DFT results

rVV10 predicts that La4Ge2Br3Cl (space group Cm) has a volume of 33 Å³ per atom.

MACE-MPA-0 (machine-learned potential) gives La3SnN (space group Imm2) a volume of 28 Å³ per atom.

HSE06 predicts that NiAu2Zn3 (space group P4/mmm) has a volume of 15 Å³ per atom.

HSE06+D3(BJ) predicts that TiZrSnS6 (space group Cm) (biaxial ε∥ = +1.6%, (001) plane) has a volume of 21 Å³ per atom.